Si-doped monoclinic Hf0.5Zr0.5O2 (P21/c) with 3.12% of cation sites substituted, cell and ions relaxed to zero stress, single Zr16Hf15SiO64 SQS cell / r²SCAN+rVV10 / density 7.782 g/cm³ / effective polar phonon frequency 352 cm-1
tetragonal (P42/nmc) ZrO2 with Ce on 6.25% of the cation sites, with the dopants filling adjacent cation planes in turn, normal to the polar phase's b axis, stress-free, Zr30Ce2O64 cell / r²SCAN+rVV10 / density 6.171 g/cm³ / effective polar phonon frequency 212 cm-1
phosphosilicate glass (PSG) with P:Si = 1:8 (Si32P4O74 model), from 5 simulation cells, each containing 110 atoms / r²SCAN+rVV10 (remark: the glass is a bond-switching model) / density 2.31 g/cm³
monoclinic (P21/c) ZrO2 with Ga on 3.12% of the cation sites, Sc on 3.12% of the cation sites and compensating vacancies on 1.56% of the O sites, stress-free, one quasi-random Zr30GaScO63 cell / r²SCAN+rVV10 / density 5.744 g/cm³ / effective polar phonon frequency 345 cm-1
wurtzite AlN with 8.33% La on the cation sublattice, cell and ions relaxed to zero stress, single Al44La4N48 SQS cell / r²SCAN+rVV10 / density 3.761 g/cm³ / effective polar phonon frequency (perpendicular to c) 590 cm-1 / effective polar phonon frequency (along c) 532 cm-1
polar orthorhombic (Pca21) ZrO2 with Ba on 6.25% of the cation sites and compensating vacancies on 3.12% of the O sites, stress-free, one quasi-random Zr30Ba2O62 cell / r²SCAN+rVV10 / density 6.011 g/cm³ / effective polar phonon frequency 291 cm-1
monoclinic Hf0.5Zr0.5O2 (P21/c) alloyed with Al and Ta at 3.12% and 3.12% of the metal sites, respectively, cell and ions relaxed to zero stress, single Hf15Zr15AlTaO64 SQS cell / r²SCAN+rVV10 / density 7.964 g/cm³ / effective polar phonon frequency 346 cm-1
t-phase ZrO2 (P42/nmc) with 6.25% Pr (cation-site basis) and 1.56% compensating O vacancies (O-site basis), cell and ions relaxed to zero stress, single Zr30Pr2O63 SQS cell / r²SCAN+rVV10 / density 6.123 g/cm³ / effective polar phonon frequency 204 cm-1